Calculated properties

crystal	space group	system	method	substitution energy E_sub [eV]
V4Co5Sb5	I-4	Hf replacing vanadium (Hf_V), 1 in 8	PET-OMat-S (machine-learned potential)	-0.86